## gaseous EtOH, name: ethanol
G0W0@ωB97X-D3(BJ)//ωB97X-D3(BJ) results
binding energy of occupied level 7 counted down from the HOMO, degenerate levels counted once: 17.9 eV

## otherwise H-passivated Si(001)-(2×1) surface, band of the antisymmetric Si-H stretch of SiH3 bonded to Ge (2 modes per cell) at the reacting site after the step SiH3CH3(g) → SiH3* + CH3* (at the two atoms of one dimer (bare Si and bare Ge)), 2.4 nm² supercell
r2SCAN+rVV10 results
remark: the product may have lower forms
lowest harmonic frequency in the band: 2210 1/cm
upper end of the band's harmonic frequency range: 2217 1/cm

## amorphous SiO2 with 4.1 OH per nm², band of the C-C stretch of CH3 bonded to C (mixed with the N-C stretch of CH2 bonded to C and N; the lower in wavenumber of 2 such; one mode per cell) at the reacting site after the step (O)2Hf(NEtMe)2* + H2O → (O)2Hf(NEtMe)(OH)* + HNEtMe (earlier: Hf(NEtMe)4 binds at O-H and loses NEtMe as HNEtMe, then the grafted group loses NEtMe as HNEtMe to another O-H), 1.5 nm² cell
GGA-PBEsol results
remark: one small patch, and a learned potential made the glass; the product may have lower forms
average length of the bonds undergoing the stretching vibration: 1.522 angstrom

## ordered In0.25Al0.75As (P-43m), sodium substitutional on aluminum, chemically ordered alloy, elemental reservoirs (Δμi = 0 for all species)
r2SCAN with HSE06 band edges results
remark: not checked against measurements
defect formation enthalpy with the Fermi energy at midgap: 2.02 eV
thermodynamically stable charge state at EF = E_VBM + Eg/2: -2 e

## one C atom on free-standing graphene with a divacancy whose 4 rim atoms are replaced by N and O in turn
r2SCAN+rVV10 results
remark: r2SCAN+rVV10 missed the one such barrier measured; changing places with one of the sheet's atoms may be far easier
transition-state energy ETS for penetration (isolated-atom reference): -2.00 eV
saddle-point energy for passage through the sheet, relative to the pristine-sheet adatom: -1.00 eV

## bare AlN (10-10) substrate, surface Al atom (bonded to 3 N, and to Cl of the adsorbate; 0.1 Å below the adsorbate-free surface's top heavy atom) beside reacted SiHCl3 (split into Cl2HSi (on Al and N) and Cl (on Al)), adsorbed at a surface density of 1.08 × 10¹⁴ per cm²
HSE06 ΔSCF on r2SCAN+rVV10 geometries results
remark: its lab check passed, but had no case like this; other products may be lower
XPS chemical shift of Al 2p3/2 from the substrate component: 0.51 eV

## hydroxylated anatase TiO2(001), with 4.7 terminal OH per nm², O atom (in C11H19O2Ti; bonded to H and Ti, and to Ti of the surface) of the adsorbed product of the step O-Ti(C5Me5)(OMe)2* + H2O → O-Ti(C5Me5)(OH)(OMe)* + MeOH (earlier: Ti(C5Me5)(OMe)3 binds at O-H and loses OMe as MeOH), coverage 0.78 per nm²
PBEsol ΔSCF on r2SCAN+rVV10 geometries results
remark: not checked against measurements; the real surface's full reconstruction is left out; the product may have lower forms
O 1s CLS relative to O coordinated to 2 H in an isolated H2O molecule: -2.41 eV

## α-AlF3(01-12) plus one AlF3 unit, reaction Al* + F* + H2O(g) → Al(OH)* + HF(g) at the added Al atom (originally bonded to 5 F), surface unit cell of 1.92 nm²
RPBE//r2SCAN+rVV10 results
remark: not checked against measurements
reaction energy ΔE for taking up the ligand: 0.16 eV

## cubic BAs (F-43m), Si on B's site next to a vacancy of B, in the lowest form on its migration path
r²SCAN results
remark: not checked against measurements
algebraically smallest eigenvalue of Pij, the elastic dipole tensor, in the -2 charge state with EF at the valence-band edge (positive if the crystal expands): 8.3 eV
intermediate principal component of the defect elastic dipole in charge state -2, Fermi energy at the valence-band maximum, positive for a defect that expands the host: 10.8 eV
maximum eigenvalue of the elastic dipole tensor Pij for q = -2 and EF = E_VBM (positive = expansive): 11.0 eV

## adsorbed Ru(acac)2(CO)2 → adsorbed Ru(acac)(CO)2 + adsorbed acac on Ru(0001) pre-covered by Al at 13.2 nm⁻², 1.59 nm² cell, acac: acetylacetonate
optB88-vdW//rev-vdW-DF2 results
remark: the same calculation in rev-vdW-DF2 missed its lab check on clean surfaces' barriers; the surface itself rearranges; the search may have missed a lower arrangement of the layer
barrier height from the adsorbed reactant to the transition state: 0.88 eV
ETS relative to the gas-phase reactant: -2.82 eV

## HfO2 (Pca21), Al on Hf's site next to F on O's site, charge -1, spin 1/2, on the O site with 3 Hf at a mean 2.10 Å, about C1 symmetry, nucleus: Hf with 7 O at 2.05 to 2.23 Å, 3.42 Å from the atom with the most spin
HSE results
remark: hardly checked against measurements for such a metal; this charge is never the stable one; the electron may be partly the host's own; the orbital term is left out, and may be large; the isotropic part lacks core polarization
isotropic hyperfine coupling constant of ¹⁷⁷Hf: 32.6 MHz
dipolar ¹⁷⁷Hf hyperfine coupling constant T (A∥ = a_iso + 2T): -0.90 MHz

## W (Pm-3n), silver substitutional, most stable of the symmetry-inequivalent sites
PBEsol on r2SCAN geometries results
remark: not checked against measurements
dissolution energy of Ag, referenced to bulk Ag: 1.96 eV

## interstitial H in non-crystalline SnO2, averaged across sites
HISS + transition-state theory with r2SCAN prefactors results
remark: a learned potential made the glass; not checked against measurements; only 4 of 18 sites gave a value; in r2SCAN it would probably ionise first at some sites; a larger cell would probably lower r2SCAN's barrier at some sites
log10(k/s⁻¹) for the lowest-barrier M–H → hydroxyl conversion at 100 °C, q = -1: 2.7
log10(k/s⁻¹) for the lowest-barrier M–H → hydroxyl conversion at 250 °C, q = -1: 5.8
log10(k/s⁻¹) for the lowest-barrier M–H → hydroxyl conversion at 400 °C, q = -1: 7.5

## alpha-Al2O3 (R-3c), Hf on Al's site next to Si on Al's site, charge -1, spin 1/2, about C3 symmetry, nucleus: Si with 3 O at 1.87 Å, part of the defect and with the most spin
r2SCAN on HSE06 geometries results
remark: this charge is never the stable one; the isotropic part lacks core polarization
isotropic ²⁹Si hyperfine parameter A_iso: -912 MHz
axial spin-dipolar term b of the ²⁹Si A-tensor (A∥ = a_iso + 2b): -59.4 MHz

## zinc-blende GaAs (F-43m), Ta on Ga's site, charge +1, spin 1/2, about D2d symmetry, nucleus: Ga with 4 As at 2.45 Å, 8.02 Å from the atom with the most spin, mean of 8 alike
r2SCAN on HSE06 geometries results
remark: the isotropic part lacks core polarization; in a test radical the isotropic part was over 25% off the all-electron value
Fermi contact term for ⁶⁹Ga: 5.40 MHz
⁶⁹Ga anisotropic hyperfine parameter b (A∥ = a + 2b): 0.27 MHz

## Ge-Ge bond cleavage by F⁻ in the germanium cluster model GeH2(GeH3)-GeH3 in water, 6 extra explicit H2O, [etchant] = 1 M, direct route, no adduct
ωB97M-V/SMD//B3LYP-D4 results
remark: this method missed its lab check; the change with temperature is unreliable; ωB97M-V's barriers for Ge and SiGe are far above those from measured etch rates
maximum Gibbs energy rise from the reactants or any minimum to a later transition state at 80 °C: 154.8 kJ/mol
log10 of the per-bond transition state theory rate in s⁻¹ at 80 °C in 1 M etchant: -10.0

## bare Pt(111), ordered monolayer of the sulfonic acid C8H18O3S (R-SO3H → RSO3* + ½ H2, R = octyl), 5 molecules per nm², 1 per cell
rev-vdW-DF2 results
remark: not checked against measurements
work function of the bare surface: 5.98 eV

## a-InGaO (In:Ga = 2:1), O atom (bonded to 3 In and 1 Ga; 2.57 Å from the defect) at interstitial H (charge +1; as a hydroxyl; nearest metals In at 2.4 Å, In at 2.4 Å, In at 3.0 Å, Ga at 3.1 Å and Ga at 3.1 Å)
r²SCAN results
remark: such values missed their lab check; a learned potential made the glass
electric quadrupole coupling constant C_Q of the O-17 nucleus: 1.45 MHz
asymmetry parameter of the nuclear quadrupole interaction: 0.87

## HfSi(210) surface reaction SiH2Br* → SiH2* + Br* (Si-terminated slab, cell edges b < c < a)
rev-vdW-DF2 results
remark: not checked against measurements
surface reaction energy ΔE, each adsorbate in its own cell: -0.34 eV

## amorphous mixed oxide of indium, gallium and zinc in the atomic proportions 10:1:1, O atom (bonded to 2 In and 1 Zn; 3.05 Å from the defect) at an O vacancy holding two H (charge +2; as one H on metal and a hydroxyl; the missing O was bonded to 3 In and 1 Ga; nearest metals Ga at 1.8 Å, In at 2.2 Å, In at 2.5 Å, In at 2.8 Å and In at 3.6 Å)
r²SCAN results
remark: such values missed their lab check; a learned potential made the glass; includes a lasting rearrangement of the glass
electric quadrupole coupling constant C_Q of the O-17 nucleus: 3.56 MHz
asymmetry parameter of the nuclear quadrupole interaction: 0.48

## alpha-CaF2, rhenium substitutional on calcium
DD-RSH-CAM results
nearest-neighbor Re-F distance (charge state -5): 2.92 angstrom
distance of the Re atom from the lattice site, charge -5: 0.84 angstrom

## GaN, vacancy on the gallium sublattice adjacent to a scandium substitutional on gallium, charge -2, spin 1/2, about C1 symmetry, nucleus: N with 4 Ga at 1.95 to 1.96 Å, 2.97 Å from the atom with the most spin, the lower in isotropic coupling's size of 2 such
r2SCAN on HSE06 geometries results
¹⁴N quadrupole coupling constant e²qQ/h: 0.04 MHz
Voronoi spin population of the atom: 0.040 electrons

## OH-terminated amorphous InGaZnO4 (6.9 OH nm⁻²), surface O atom (bonded to Ga and In, and to Sn of the adsorbate; 0.4 Å below the adsorbate-free surface's top heavy atom) beside the adsorbed product of the step O-Sn(iPr)(NMe2)2* + H2O → O-Sn(iPr)(NMe2)(OH)* + HNMe2 (earlier: Sn(iPr)(NMe2)3 binds at O-H and loses NMe2 as HNMe2), adsorbed at a surface density of 0.86 × 10¹⁴ per cm²
PBEsol ΔSCF on r2SCAN+rVV10 geometries results
remark: its lab check passed, but had no case like this; one small patch, and a learned potential made the glass; the surface is metastable, as it has a lower form; the product may have lower forms
O 1s BE (vs. E_vac of the adsorbate-free surface, one-point calibration to experiment): 534.95 eV
XPS chemical shift of O 1s from the substrate component: 0.31 eV

## diffusion of the pair of substitutional Cu and a vacancy on Si sites along the (011) twin boundary in MnP-type NiSi
GGA-PBEsol results
remark: not checked against measurements
migration energy barrier in the [01-1] direction: 1.39 eV

## a-Si3N4 with 4.3 NH2/nm² and 4.3 NH/nm², etch step (*N)2(*NH)SiF + HF(g) + NH3(g) → (*N)2SiF2 + *NH2 + NH3(g) (HF breaking the Si-N back bond (to *NH), with NH3 as the proton's relay), attack on the 1.70 Å bond of the Si with pre-reaction bonds to F (1.61 Å) and N (1.70, 1.78, 1.82 Å), in a cell of 1.16 nm²
rev-vdW-DF2//r2SCAN+rVV10 results
remark: r2SCAN+rVV10 missed its lab check on barriers; a barrierless path may exist; a higher saddle may lie on the way; its edge-sharing tetrahedra may be unusually reactive; one patch of a glass that a learned potential made; one site of one small amorphous model; other bonds change too; the saddle covers only a later part of the step; the saddle may be that of another motion; the surface is metastable, as it has a lower form
energy barrier measured from the path's initial state: 4.06 eV
ETS (relative to separated reactants): 1.14 eV
overall reaction barrier, taken as the greatest climb from any state to a later one on the energy profile including desorption: 4.11 eV

## parallel bilayer of CdI2-type ZnBr2 on PtSe2 in AbC CaB stacking, site order bottom to top, uppercase = anion, coherently strained layers
LDA results
remark: not checked against measurements
stacking energy relative to AbC AbC: 56.19 meV per unit cell
vertical separation between the closest atomic planes of neighboring layers: 3.736 angstrom
electrostatic potential of the top vacuum region relative to the bottom one: 107.2 mV

## Y on Hf's site in a stack of amorphous HfO2 between TiN(001) electrodes, 2.4 Å from the terminating plane of the electrode at interface 1, local bonding 1 N + 5 O, density per area 8.6×10¹³ cm⁻²
HSE results
remark: one site in one model; a hybrid's energy for a metal is a doubtful reference; not checked against measurements
formation energy (EF = electrode Fermi level, μ_Y and μ_Hf from hcp Y and hcp Hf): -0.71 eV

## the gas-phase protolysis HfI4 + CH3C(O)OH → Hf(CH3C(O)O)I3 + HI
PW6B95-D3(BJ)//ωB97X-D3(BJ) results
remark: the same calculation in ωB97M-V missed its lab check on transition metals' reaction enthalpies
reaction enthalpy ΔHr (298 K): -21.1 kJ/mol

## cubic zinc-blende ZnO with 41.7% of the cations substituted by Ca, fully relaxed Zn28Ca20O48 supercell, one special quasi-random structure
GGA-PBEsol results
remark: not checked against measurements
a-axis length: 4.787 angstrom

## a Si vacancy near the interface of SiO2 on 4H-SiC(11-20), 6.8 Å into the 4H-SiC from interface 1, at a site bonded to 4 C
HISS results
remark: one site in one model; the defect moves or rebonds away from this site; the same calculation in HSE06 missed its lab check
trap energy ET − EV for the +2/+1 transition, with EV of 4H-SiC: 1.38 eV
trap energy ET − EV for the +1/0 transition, with EV of 4H-SiC: 2.41 eV
trap energy ET − EV for the 0/-1 transition, with EV of 4H-SiC: 2.15 eV

## a-GaZnO (Ga:Zn = 5:1), Ga atom (bonded to 4 O; 3.28 Å from the defect) at interstitial H (charge -1; as H on metal; nearest metals Ga at 1.5 Å, Zn at 2.0 Å, Ga at 3.0 Å, Ga at 3.3 Å and Ga at 3.3 Å)
LAK on r2SCAN geometries results
remark: such values missed their lab check; a learned potential made the glass; usually not the lowest form at this charge; includes a lasting rearrangement of the glass
C_Q(⁷¹Ga): 11.7 MHz

## ferroelectric Pca2_1 Hf0.5Zr0.5O2(001) film sandwiched between Ta-terminated TaN(111) electrodes under short-circuit conditions, 8 cation planes thick, ordered alloy, rock-salt TaN strained to fit the film, abrupt single-domain model, polarization counted from cubic fluorite, with 1 O added for each outermost cation at its top interface, polarized toward the top interface
TASK on r2SCAN+rVV10 geometries results
remark: not checked against measurements; an electrode reconstructed; an electrode reconstructed in the reference capacitor
change in electron barrier height at the top interface relative to the stoichiometric interface: -1.37 eV